Task: estimate the AM05 result for half-Heusler LaPdBi.
Answer: V/N 26.7 Å³/atom